Task: estimate the MACE-MPA-0 (machine-learned potential) result for SrCaO2 in R-3m (+2.4% uniaxial strain along [0001]).
Answer: volume per atom 16 Å³ per atom

Q: What does DFT-PBE give for BaSrMn<sub>2</sub>O<sub>6</sub> in P-6m2 (ferromagnetic)?
A: The E<sub>form</sub> is -2.3 eV per atom.